Calculated properties

Si-C bond rupture in the SiF3-CF3 model cluster by HF(aq), representing a pristine or plasma-processed low-k film, microsolvated by 3 extra waters, 1 mol/L etchant, associative route; LC-ωPBE-D3(BJ)/SMD//B3LYP-D4 (remark: this method missed its lab check); relative Gibbs energy of the pre-reactive complex (25 °C, separated reactants as zero) 34.2 kJ/mol; Gibbs free energy of the intermediate (adduct) relative to the separated reactants at 25 °C -49.0 kJ/mol; Gibbs energy of the second transition state relative to the separated reactants, Si–O forms, Si–C breaks and H transfer, 25 °C 77.8 kJ/mol; free energy of the product complex with respect to the isolated reactants at 25 °C -149.9 kJ/mol
IrCl(CO)3* dissociation into IrCl(CO)2* and CO* on Ir(111) with 5.8 preadsorbed CH3 per nm², slab cell with a surface area of 1.03 nm²; optB88-vdW//rev-vdW-DF2 (remark: the same calculation in rev-vdW-DF2 missed its lab check on clean surfaces' barriers; an adsorbed state may be short-lived; the saddle has no imaginary mode on a rigid slab; the layer rearranges into a higher form than its reference, and a lower one may exist); activation energy from the adsorbed reactant 0.34 eV
parallel-plate capacitor of wurtzite-type Al0.67Sc0.33N(0001) with both Mo(110) plates grounded, 8 cation planes thick, ordered alloy with zigzag chains of the rarer cation, bcc Mo strained to fit the film, abrupt single-domain model, with Al in place of the metal of the electrode's first plane at its top interface, at the top electrode; LDA on r²SCAN+rVV10 geometries (remark: the same calculation in r2SCAN+rVV10 missed its lab check; an electrode reconstructed; includes any change in the interface's bonding); switching-induced shift of the electron injection barrier (P away from minus toward the electrode) -0.55 eV
ferroelectric lithium tantalate (space group R3c, no. 161), calcium atom occupying a tantalum lattice site (CaTa), μ_i = μ_i(pure element) for every species; rev-vdW-DF2 with HSE06 band edges (remark: not checked against measurements); midgap formation energy 4.36 eV; favoured charge state with the Fermi energy at the middle of the band gap -3 e
(001) face of monoclinic HfO2, reconstructed while bare and then modified by replacing O with 2 Br at 2.8 per nm², recoil ejection of HfBr from the surface, Hf at z_top − 2.47 Å (z_top = highest atom), HfBr kicked as one unit along the outward normal, bonded to the surface via 3 Hf-O and 1 Hf-Br, A = 1.06 nm², T = 0 K; r²SCAN molecular dynamics (remark: not checked against measurements; may be off, as the trajectory didn't conserve energy well); estimated final outward KE of escaped HfBr2O following a recoil of 15.04 eV 0.77 eV
CH2* on Ru(0001) bearing 1.9 pre-adsorbed 1,3-cyclohexadiene (chd) molecules per nm², 1.59 nm² cell, chd: 1,3-cyclohexadiene; rev-vdW-DF2 (remark: this method missed its lab check on clean surfaces; the clean surface's cell may differ in width); adsorption energy relative to that on the clean surface (positive = destabilized) 0.14 eV
MgO (space group Fm-3m), Ti on Mg's site next to a vacancy of O, charge 0, spin 1, about C4v symmetry, nucleus: Mg with 5 O at 2.09 to 2.12 Å, 2.9 Å from the atom with the most spin, mean of 4 alike; DD-PBE0 on HSE06 geometries (remark: the isotropic part lacks core polarization); ²⁵Mg isotropic hyperfine coupling constant -1.23 MHz; axial component b of the ²⁵Mg hyperfine tensor (A_∥ = A_iso + 2b) -0.44 MHz
WSi2, step along [001] on the (110) surface, C11b structure, unreconstructed, one layer high, from the vicinal (320) surface with terraces 11.3 Å wide; RPBE on rescaled PBEsol geometries (remark: such dipoles came out smaller than the few measured ones); step-induced dipole moment μ per edge repeat (μ > 0 lowers the work function) -0.438 D
a-InGaZnO (In:Ga:Zn = 2:1:2), O atom (bonded to 1 In, 1 Ga and 1 Zn; to 2 In, 1 Ga and 1 Zn without the defect; 2.43 Å from the defect) at an O vacancy (charge 0; the missing O was bonded to 2 In and 1 Zn; nearest metals In at 1.9 Å, Zn at 2.3 Å, Zn at 2.6 Å, In at 2.7 Å and Zn at 3.2 Å); DFT-r2SCAN (remark: not checked against measurements; a learned potential made the glass; it may ionize in a larger cell; with the core hole its sign may differ); initial-state O 1s core-level binding energy shift relative to the O average in the defect-free film -0.15 eV; O 1s binding energy shift in the initial-state approximation, relative to the same atom without the defect -0.20 eV
vanadium aluminum carbide (space group P6_3/mmc, no. 194), bound O–vacancy pair, with the vacancy on the V site,, 3 Al and 1 V around the oxygen atom; DFT-r2SCAN; d_min(O-Al) 1.80 Å; d_min(O-V) 2.09 Å; distance from O to the nearest occupied ideal Al lattice site 1.67 Å; d(O–nearest vacant V site) 2.2 Å
reaction H2* → 2 H* on Si-terminated IrSi(011) (axes b < a < c) precovered with 15.3 Si per nm², slab cell with a surface area of 1.57 nm²; RPBE//rev-vdW-DF2 (remark: a stray imaginary mode, so a lower structure may lie near; the layer is metastable); activation energy from the adsorbed reactant 0.66 eV
dissociation of adsorbed SiH3Cl into adsorbed SiH2Cl and adsorbed H on Ni-terminated δ-Ni2Si(100), axes ordered b < a < c, at a PF3 precoverage of 2.9 nm⁻², slab cell with a surface area of 1.05 nm²; r²SCAN+rVV10//rev-vdW-DF2 (remark: not checked against measurements; an adsorbed state may be short-lived; it may split as it lands; the layer rearranges into a higher form than its reference, and a lower one may exist); reaction energy with each species adsorbed separately -0.49 eV
Ta3N5 (space group Cmcm), Ca on Ta's site, on the 4c site with 6 N neighbours at a mean 2.08 Å, with the pure elements as reservoirs; r²SCAN with HSE06 band edges (remark: a lower state may be missing; not checked against measurements); midgap formation energy 3.57 eV; favoured charge state with the Fermi energy at the middle of the band gap -3 e
As adatom on free-standing monolayer 2H-WS2; dielectric-dependent range-separated hybrid r²SCAN; preferred charge state when the Fermi level lies at the middle of the band gap 0.00 e; q_max (stable charge states) 1 e; lowest accessible stable charge state q -1 e
SiGe (F-43m) with Zn on 6.25% of the Si sites (1.5×10²¹ cm⁻³), ordered alloy, periodic array of neutral dopants, at the undoped r2SCAN lattice, no spin-orbit coupling; HSE06 on r²SCAN geometries (remark: not checked against measurements); Fermi level penetration into the valence band (rigid bands of the pure host, same hole density) 0.672 eV; DOS at the Fermi level in the rigid-band approximation (undoped host, same hole density) 7.6e+21 per eV per cm³
a-Ga-Zn-O (cation ratio Ga:Zn = 1:1), Ga atom (neighbours O at 1.80, 1.82, 1.85 and 1.98 Å; nearest metal Ga at 2.72 Å; 2.71 Å from the defect) at an O vacancy (charge +2; the missing O was bonded to 2 Ga and 1 Zn; nearest metals Ga at 2.7 Å, Ga at 3.2 Å, Ga at 3.3 Å, Zn at 3.4 Å and Ga at 3.5 Å); LAK ΔSCF on r²SCAN geometries (remark: not checked against measurements; a learned potential made the glass; includes a lasting rearrangement of the glass; without the cell's charged background, about 0.2 eV higher per unit of positive charge); Ga 2p core-level shift (CLS) from the mean Ga binding energy in the pristine film 0.58 eV
silicon (space group P6_3/mmc, no. 194), hexagonal-diamond structure, in tension along [10-10], other stresses relaxed; DFT-r2SCAN; lateral strain normal to both the tensile axis and [-12-10] at 1% elongation -0.1 %; lateral strain normal to both the tensile axis and [-12-10] at 2.5% elongation -0.3 %; lateral strain normal to both the tensile axis and [-12-10] at 5% elongation -0.6 %; lateral strain normal to both the tensile axis and [-12-10] at 7.5% elongation -0.9 %; lateral strain normal to both the tensile axis and [-12-10] at 10% elongation -1.1 %; lateral strain normal to both the tensile axis and [-12-10] at 12.5% elongation -1.5 %
clean NiAl(110), ordered monolayer of the phosphonic acid C10H6F17O3P (R-PO(OH)2 → RPO3* + H2, R = 1H,1H,2H,2H-perfluorodecyl), molecules packed at 2.89 per nm², 1 to a cell; BEEF-vdW on rev-vdW-DF2 geometries (remark: not checked against measurements); monolayer formation energy per molecule from the uncoated substrate and the vapor (negative values favorable) -2.73 eV; WF of the uncoated surface 4.91 eV
atomic N adsorbed on fluorinated α-Al2O3(1-102), with 8.2 terminal F and 8.2 bridging F per nm², coverage 0.82 per nm²; ωB97M-V//r²SCAN+rVV10 (remark: not checked against measurements; the surface is metastable, as it has a lower form); adsorbate binding energy E_b (more negative = stronger binding) -0.07 eV; adsorption energy E_ads, with ½ E(N2) as the adsorbate reference 4.93 eV
amorphous In-Ga-Zn oxide (In:Ga:Zn = 1:2:1), Ga atom (bonded to 4 O and 1 H; to 4 O without the defect; 1.86 Å from the defect) at interstitial H (charge -1; as H on metal; nearest metals Zn at 1.6 Å, Ga at 1.9 Å, Ga at 3.0 Å, Ga at 3.1 Å and Ga at 3.2 Å); DFT-r2SCAN (remark: such values missed their lab check; a learned potential made the glass; usually not the lowest form at this charge); gallium-71 quadrupolar coupling C_Q 17.1 MHz; η (EFG) 0.35
V_Al near the interfaces of SiO2 on polar-terminated Al0.25Ga0.75N, interface 1 (SiO2 against metal-polar (0001) Al0.25Ga0.75N), 5.9 Å into Al0.25Ga0.75N, bonded to 4 N; HISS (remark: one site in one model; a metastable level in HSE06; the defect moves or rebonds away from this site; not converged with the cell's size; an unsure charge correction; the same calculation in HSE06 missed its lab check); E(+3/+2) − E_V, with E_V of Al0.25Ga0.75N 1.43 eV
outward C diffusion at the (0001) facet of ferromagnetic Co, 2.1 × 10¹⁴ C atoms/cm², migration from the most favorable site 2.15–4.3 Å deep to the most favorable one no deeper than 2.15 Å; BEEF-vdW on rescaled rev-vdW-DF2 geometries (remark: the same calculation in rev-vdW-DF2 missed its lab check; a lower route may have been missed); overall ΔE‡ (no ZPE correction) 1.77 eV
zinc-blende ZnS(110) at one H2S per top Zn, of which 1/3 have split into SH and H, N atom (in C5H16NSi, which has no bond to the surface; bonded to H, 2 C and Si; donating an H bond to S) of reacted SiMe3(NMe2) (turned into C5H16NSi (with H from the slab, with no bond to the surface)), coverage = 0.82/nm2; HSE06 ΔSCF on r²SCAN+rVV10 geometries (remark: not checked against measurements; the surface is metastable, as it has a lower form; other products may be lower); N 1s core-level shift relative to N bonded to 2 C and one Si in gas-phase SiMe3(NMe2) 2.68 eV
Σ9 (221)[1-10] symmetric tilt grain boundary in face-centred cubic Au with Sn replacing Au at the boundary, GB area per Sn atom 0.51 nm², pulled perpendicular to the GB at 0 K with Poisson contraction suppressed, GBs spaced 13 Å apart in a 76-site bicrystal of minimum transverse size 5.8 Å; RPBE (remark: not checked against measurements; too small to tell from the scatter between runs); gain in theoretical tensile strength over the clean boundary (negative if weakened) 0.8 %
a-InGaZnO (In:Ga:Zn = 2:3:1), O atom (bonded to 1 In and 2 Ga; 3.26 Å from the defect) at an O vacancy (charge +2; the missing O was bonded to 2 In, 1 Ga and 1 Zn; nearest metals In at 2.0 Å, Zn at 2.0 Å, In at 2.4 Å, Ga at 2.6 Å and Ga at 3.6 Å); DFT-r2SCAN (remark: not checked against measurements; a learned potential made the glass; without the cell's charged background, about 0.2 eV higher per unit of positive charge; with the core hole its sign may differ); initial-state O 1s core-level binding energy shift relative to the O average in the defect-free film -0.06 eV; O 1s binding energy shift in the initial-state approximation, relative to the same atom without the defect -0.27 eV
an extra Ge atom in amorphous SiBCN with 8% H, mean over cells' lowest sites; PBEsol on r²SCAN geometries (remark: not checked against measurements; the glass is a bond-switching model; the guest binds to a flaw of the glass in some cells; this method may prefer other sites; charge or spin leaves the guest in some cells; a charge between them is left out, as it didn't stay on the guest; inside a band); (4+/2+) thermodynamic transition level above the valence band edge -0.79 eV
a-InGaZnO (In:Ga:Zn = 5:1:6), O atom (bonded to 1 In and 3 Zn; 3.35 Å from the defect) at an O vacancy with one H 2.1 Å away (charge -1; as H on metal; the missing O was bonded to 2 In and 2 Zn; the metals nearest to the vacant site are In at 1.4 Å, Zn at 2.2 Å, Zn at 2.6 Å, Zn at 2.7 Å and In at 2.7 Å); LAK on r²SCAN geometries (remark: such values missed their lab check; a learned potential made the glass; the structure isn't a minimum in HSE06; it may ionize in a larger cell; metals trap two of the electrons, and in HSE06 such forms are almost never as stable as charge +1); C_Q(¹⁷O) 1.34 MHz
IrO2 (space group P42/mnm), Sc migration by the vacancy mechanism, on Ir's site, paired with a vacancy of Ir; PBEsol on r²SCAN geometries (remark: the same calculation in r2SCAN missed its lab check); extrinsic diffusion activation energy (fixed vacancy concentration) 4.59 eV
Si0.5Ge0.5(100), with OH on each dimer's Si and H on its Ge, on alternate sides of the row, etch step (*Ge)(*GeH)(*Si)Si(OH) + HCl(g) → (*Ge)(*Si)SiCl(OH) + *GeH2 (HCl breaking the Si-Ge dimer bond), at the Si that starts bonded to O at 1.66, Si at 2.36, Ge at 2.40 and Ge at 2.46 Å, whose 2.46 Å bond breaks, 1.22 nm² cell; r²SCAN+rVV10 (remark: not checked against measurements; one random arrangement of the alloy); pre-reaction adsorption energy (negative = favorable) -0.47 eV; energy change on forming the product from the separated reactants -1.11 eV
Mg-doped Σ11 (113)[1-10] symmetric tilt grain boundary in bcc Mo, Mo substitutional site, 1.1 Å off the boundary plane, 1 solute/0.99 nm²; DFT-r2SCAN (remark: this method missed its lab check); E_seg relative to a substitutional site in bulk Mo (negative if bound) 0.02 eV
monoclinic ordered Sc0.125Al0.875N (space group Cm), Na-for-Sc substitution, an ordered alloy; DFT-HSE06 (remark: the host's gap may be too narrow); (0/-) thermodynamic transition level above the valence band edge 1.62 eV; (0/-) thermodynamic transition level below the conduction band edge 3.73 eV
Ge_1 on W(211); r²SCAN+rVV10 (remark: not checked against measurements; the program warned about an electronic state; the slab's magnetism may be an artefact); adatom adsorption energy, E_ads = E(slab+atom) − E(slab) − E(atom) -5.899 eV